Computed values

We ran LAK on r2SCAN geometries on an O atom (bonded to 3 Ga at 1.82 to 1.95 Å) (the lower in coupling of 2 such) in amorphous Ga-Zn mixed oxide with a molar Ga-to-Zn ratio of 5:1 (defect-free, quenched sample 3) (remark: such values missed their lab check; a learned potential made the glass) and found that its ¹⁷O C_Q is 5.23 MHz.
When Ti randomly substituted for Rh in cubic Rh (Fm-3m) (5.8 per 100 lattice sites) is calculated with r2SCAN on PBEsol geometries, the approx. Rh share of PDOS(EF) is 98 % and the approx. Ti share of PDOS(EF) is 2 %.
We ran r2SCAN on ruthenium diffusion by exchange with a vacancy in orthorhombic TiSi2 (Cmcm) (on Ti's site, paired with a vacancy of Ti, axes a < c < b) and found that its net atomic charge of Ru from Bader analysis, lowest-energy state is -0.76 e, its magnetic moment of Ru in the lowest-energy state is 0 μB, its ΔV_rel (ground state) is -5.7 Å^3 and its shortest Ru–Si interatomic distance in the most stable configuration is 2.44 Å.
We ran binary-encounter-Bethe (BEB) theory on G0W0 levels//ωB97X-D3(BJ) on gaseous PMe2(NEtMe) (name: (ethylmethylamino)dimethylphosphine) (remark: not checked against measurements) and found that its E(σ_max) for electron-impact ionization is 70 eV.
We ran PBEsol on r2SCAN geometries on an extra La atom in densified amorphous SiO2 (charge +2, Fermi level at mid-gap, mean over cells' lowest sites) (remark: not checked against measurements; the glass is a bond-switching model) and found that its solution energy referenced to bulk La is -0.51 eV and its solution energy relative to a free La atom is -5.26 eV.
We ran HSE06 + one-dimensional multiphonon theory on zinc-site gold in wurtzite ZnO (net spin 0 μB at charge +1 and 1 μB at charge 0) (remark: a lower electronic state was found; one vibration describes it poorly; other routes probably dominate; such values missed their lab check badly, and real capture can be far faster) and found that its electron-capture cross section of the +1 charge state at 300 K, direct multiphonon process is 3.1e-15 cm², its electron-capture cross section of the +1 charge state at 150 K, direct multiphonon process is 3.1e-15 cm², its electron-capture cross section of the +1 charge state at 450 K, direct multiphonon process is 3e-15 cm², its electron trapping coefficient at 300 K via direct multiphonon emission, trap charge state +1 prior to capture is 7.3e-08 cm³/s and its apparent activation energy for thermally activated electron capture, from σn(T) near 300 K, capture at charge +1 is 0.00 eV.
When Al0.75Sc0.25N in the flat-layer P6_3/mmc-type hexagonal structure (planarity imposed), with Zn on 2.08% and Zr on 2.08% of cation sites (stress-free, one quasi-random Al34Sc12ZrZnN48 cell) is calculated with r2SCAN+rVV10 (remark: not checked against measurements), the energy referenced to the wurtzite polymorph is 112.3 meV per formula unit.
When BN in the cubic F-43m structure with 6.25% of the N atoms replaced by O (5.3×10²¹ cm⁻³) (periodic array of neutral dopants, at the undoped r2SCAN lattice, no spin-orbit coupling) is calculated with TASK on r2SCAN geometries (remark: the same calculation in HSE06 missed its lab check), the computed Δ(EC − EV) on doping for the host-like band edges is 0.026 eV.
We ran rev-vdW-DF2 on the reaction of adsorbed N,N'-dimethylacetamidinate with adsorbed HCOOH to give adsorbed N,N'-dimethylacetamidine and adsorbed HCOO on Co(0001) (HMe-amd: N,N'-dimethylacetamidine, Me-amd: N,N'-dimethylacetamidinate) (remark: not checked against measurements) and found that its ΔE of reaction with adsorbates at infinite separation is -0.44 eV.
We ran LAK on r2SCAN geometries on a Ga atom (bonded to 4 O; 3.99 Å from the defect) at an O vacancy holding one H (charge -1; as H on metal; the missing O was bonded to 2 Ga and 2 Zn; nearest metals Ga at 1.1 Å, Ga at 1.7 Å, Zn at 2.3 Å, Zn at 2.4 Å and Zn at 3.5 Å) in amorphous Ga-Zn mixed oxide with a molar Ga-to-Zn ratio of 1:1 (remark: such values missed their lab check; a learned potential made the glass; metals trap two of the electrons) and found that its C_Q(⁷¹Ga) is 20.2 MHz.
We ran HSE06 on r2SCAN+rVV10 geometries on tetragonal (P42/nmc) Hf0.5Zr0.5O2 with Sc on 3.12% of the cation sites and F on 1.56% of the anion sites (stress-free, one quasi-random Zr16Hf15ScO63F cell) (remark: not checked against measurements) and found that its energy of the highest filled state with respect to the polar Pca2_1 phase's, with the anions as the alignment reference is -0.15 eV and its ΔE_CBM vs polar Pca21 phase (anion alignment) is 0.06 eV.
We ran rev-vdW-DF2 on MoO2Cl2(ads) → MoOCl2(ads) + O(ads) on Mo(110) at an Al precoverage of 14.3 nm⁻² (1.12 nm² cell) (remark: this method missed its lab check on clean surfaces' barriers; it may split as it lands) and found that its activation barrier relative to the adsorbed reactant is 0.53 eV.
We ran r2SCAN-D4//ωB97X-D3(BJ) on the homogeneous gas-phase protolytic reaction between SiHCl2I and HI producing SiCl2I2 and H2 (remark: the same calculation in ωB97M-V missed its lab check on activation energies) and found that its ΔH‡ (298 K, singlet path, vs. separated reactants) is 158.2 kJ/mol.
When V_O near the SiO2/Si(001) interface (3.1 Å into the amorphous SiO2 from interface 2, at a site bonded to 2 Si, Fermi level at the VBM of Si, against O2 molecules) is calculated with HISS (remark: one site in one model; the carrier is trapped on other atoms nearby; its rebonding leaves an atom further out short of a bond; the defect moves or rebonds away from this site; not checked against measurements), the ΔHf (q = +1) is 6.95 eV.
When an O atom (bonded to 3 In; 2.39 Å from the defect) at an O vacancy holding one H (charge +1; as H on metal; the missing O was bonded to 3 In and 1 Ga; nearest metals Ga at 2.0 Å, In at 2.1 Å, In at 2.2 Å, In at 2.4 Å and In at 3.6 Å) in amorphous In-Ga mixed oxide with a molar In-to-Ga ratio of 3:1 is calculated with HSE06 on r2SCAN geometries (remark: such values missed their lab check; a learned potential made the glass), the ¹⁷O C_Q is 4.51 MHz.
We ran HSE06 at r2SCAN's lattice on Mg on Si's site next to Si on N's site in beta-Si3N4 (P63/m) (charge -1, C1 symmetry, local vibrational mode: the 3rd highest of 6, mostly of atoms other than the defect's Mg) (remark: the structure may be metastable in r2SCAN; may lie within the host's longitudinal optical band) and found that its harmonic vibrational wavenumber is 1187 1/cm.
When a wurtzite-phase Al0.67Sc0.33N(0001) layer between two molybdenum (110) contacts held at the same potential (8 cation planes thick, ordered alloy with zigzag chains of the rarer cation, bcc Mo strained to fit the film, single domain, with Ga in place of all the outermost cations at its top interface, at the bottom electrode) is calculated with r2SCAN+rVV10 (remark: this method missed its lab check; an interface reacted; includes any change in the interface's bonding), the switching-induced shift of the electron injection barrier (P away from minus toward the electrode) is -0.55 eV and the λ_eff is -0.021 Å.
We ran r2SCAN+rVV10 on Pca2₁ ZrO2 with 3.12% Sc on cation sites and 1.56% H on anion sites (stress-free, one quasi-random Zr31ScO63H cell, uniform polarization reversal with oxygen crossing the cation planes, through Pbcm) and found that its transition-state cell volume normalised by the number of cation sites is 33.03 Å^3 and its computed Eg (at the transition state) is 4.53 eV.
We ran HSE06 on r2SCAN geometries on an In atom (bonded to 5 O; to 6 O without the defect; 2.39 Å from the defect) at an O vacancy (charge +2; the missing O was bonded to 2 In and 2 Zn; nearest metals Zn at 2.1 Å, Zn at 2.3 Å, In at 2.4 Å, In at 2.4 Å and Zn at 2.8 Å) in amorphous In-Zn mixed oxide with a molar In-to-Zn ratio of 1:2 (remark: such values missed their lab check, which had only other elements; a learned potential made the glass; includes a lasting rearrangement of the glass) and found that its quadrupole coupling constant C_Q of ¹¹⁵In is 292 MHz.
When inward migration of atomic oxygen at the (10-10) surface of ruthenium (the most weakly bound atom of an adsorbed layer of 10.1 O atoms/nm² (7 per cell), with the others left on the surface, from its most stable site up to 2.15 Å deep to that 2.15 to 4.3 Å deep) is calculated with RPBE on rescaled rev-vdW-DF2 geometries (remark: not checked against measurements; the saddle leads to a state with another adatom moved), the overall electronic energy barrier (w/o ZPVE) is 1.96 eV.
When gaseous POI (name: iodooxophosphorus) is calculated with binary-encounter-Bethe (BEB) theory on G0W0 levels//ωB97X-D3(BJ) (remark: not checked against measurements), the Maxwellian EII rate coefficient at kT_e = 2 eV is 3.6e-16 m³/s, the Maxwellian EII rate coefficient at kT_e = 3 eV is 2.8e-15 m³/s, the Maxwellian EII rate coefficient at kT_e = 5 eV is 1.7e-14 m³/s and the Maxwellian EII rate coefficient at kT_e = 10 eV is 7.9e-14 m³/s.
We ran binary-encounter-Bethe (BEB) theory on G0W0 levels//ωB97X-D3(BJ) on gaseous ReO2Cl2 (name: dichlorodioxorhenium) (remark: not checked against measurements) and found that its total electron-impact ionization cross section at 10 eV is 0.0398 Å², its total electron-impact ionization cross section at 12 eV is 0.159 Å², its total electron-impact ionization cross section at 15 eV is 1.25 Å², its total electron-impact ionization cross section at 20 eV is 4.37 Å², its total electron-impact ionization cross section at 30 eV is 8.76 Å² and its total electron-impact ionization cross section at 50 eV is 12.6 Å².
When SiO2 (P41212) (α-cristobalite structure, in shear on (010) along [100], other stresses relaxed) is calculated with r2SCAN (remark: past the peak, where the crystal may have given way; past the first instability in r2SCAN), the Si-O bond length (most elongated bond of this type) under a shear strain of 56.9% is 1.651 Å.
We ran LDA on Pca2₁ Hf0.5Zr0.5O2 with 3.12% Sc on cation sites and 1.56% H on anion sites (stress-free, one quasi-random Zr16Hf15ScO63H cell) (remark: not checked against measurements) and found that its lattice constant a is 5.192 Å, its unit-cell dimension along the b axis is 4.996 Å and its c is 5.016 Å.
We ran HSE06 on r2SCAN+rVV10 geometries on wurtzite Al0.75Sc0.25N in which Hf replaces 2.08% of the cations and C replaces 2.08% of the anions (stress-free, one quasi-random Al35Sc12HfCN47 cell) (remark: this method missed its lab check) and found that its computed Eg (counting any defect levels) is 3.92 eV.
We ran r2SCAN ΔSCF on r2SCAN+rVV10 geometries on a C atom (in C6H18N3Sn; bonded to 3 H and N; C-N 1.45 Å) of the adsorbed product of the step Sn(NMe2)4 → Sn(NMe2)3* + NMe2* on bare, unpassivated (-111) surface of the monoclinic polymorph of HfO2 (coverage 0.76 per nm²) (remark: its lab check passed, but had no case like this; the product may have lower forms) and found that its C 1s binding energy (referenced to the vacuum level of the adsorbate-free surface, calibrated to one measured line) is 290.67 eV.
We ran r2SCAN on an O atom (bonded to 1 In, 1 Ga and 2 Zn; 2.73 Å from the defect) at an O vacancy with one H 3.9 Å away (charge -1; as H on metal; the missing O was bonded to 1 In, 2 Ga and 1 Zn; the metals nearest to the vacant site are Ga at 1.8 Å, In at 2.0 Å, In at 2.2 Å, Zn at 2.5 Å and In at 3.2 Å) in a-In–Ga–Zn–O with cation ratio In:Ga:Zn = 1:2:1 (remark: not checked against measurements; a learned potential made the glass; the structure isn't a minimum in HSE06; metals trap two of the electrons, and in HSE06 such forms are almost never as stable as charge +1; without the cell's charged background, about 0.2 eV higher per unit of positive charge; with the core hole its sign may differ) and found that its initial-state O 1s binding energy relative to the average for oxygen in the defect-free film is -0.23 eV and its O 1s binding energy shift in the initial-state approximation, relative to the same atom without the defect is -0.33 eV.
We ran PBEsol ΔSCF on r2SCAN+rVV10 geometries on a Cl atom (bonded to Ga of the surface) of reacted AlCl3 (split into AlCl2 (on Ga and N) and Cl (on Ga)) on clean GaN(10-10) (coverage 1.01 per nm²) (remark: not checked against measurements; other products may be lower) and found that its chemical shift ΔEb of the chlorine 2p3/2 binding energy relative to chlorine bonded to aluminum in AlCl3 vapour is -3.31 eV.
We ran LDA on AlN in the flat-layer P6_3/mmc-type hexagonal structure (planarity imposed), with Mg on 37.5% and Mo on 12.5% of cation sites (stress-free, one quasi-random Al24Mg18Mo6N48 cell) (remark: not checked against measurements) and found that its lattice constant a is 3.392 Å and its c is 4.235 Å.
When cubic CoAl (Pm-3m) (under a constant hydrostatic pressure of 4 GPa, in tension along [111], other stresses relaxed, stress and strain counted from the hydrostatic state) is calculated with r2SCAN (remark: run without spin, though a magnetic state lies lower at the highest stress), the true tensile stress σ at ε = 15% is 32.6 GPa, the true tensile stress σ at ε = 17.5% is 34.3 GPa, the true tensile stress σ at ε = 20% is 35.4 GPa, the true tensile stress σ at ε = 22.5% is 36.0 GPa, the true tensile stress σ at ε = 25% is 36.3 GPa and the true tensile stress σ at ε = 27.5% is 36.3 GPa.
When gallium-site manganese in zinc-blende GaAs (F-43m) (charge 0, spin 2, about C3v symmetry) is calculated with PBEsol on HSE06 geometries, the total spin population on the As atoms is -0.32 electrons, the total spin population on the Ga atoms is 0.14 electrons and the total spin population on the Mn atoms is 4.18 electrons.
We ran LDA on a bilayer of GaSe-type GaInSe2 (Se-In-Ga-Se from the bottom) on ZrSe2 midway between AbC AbbA and AbC BccB stacking (sites lettered from the bottom, anions in capitals, strained to a common lattice) (remark: not checked against measurements) and found that its energy relative to AbC AbbA stacking is 26.32 meV per unit cell, its vertical distance between the nearest atomic planes of adjacent layers is 3.028 Å and its potential step ΔV (upper minus lower vacuum) is 347.9 mV.